Calculated properties

Cl6 Cs5 Rb1 (P$\bar{3}$m1), (10$\bar{1}$0) slab, 4.2 Å film by HSE06@PBE => EA 1.14 eV
romarchite (SnO), two-dimensional (2D) nanosheet, 1 layer by DFT-LDA => EA 2.49 eV; vs measured: SnO (P4/nmm): electron affinity = 3.8 eV (printed film about 4 nm thick, UPS)
ordered Sb$_2$Se$_{1.5}$Te$_{1.5}$ (Pmn2$_1$), two-dimensional (2D) nanosheet, 1 layer by PBE+D3(BJ) => EA 4.09 eV
chalcopyrite CdGeP$_2$ (I$\bar{4}$2d), (110) slab, 8.1 Å film by HSE06@PBE => EA 4.23 eV; vs measured: CdGeP2 (chalcopyrite, I-42d): electron affinity = 3.98 eV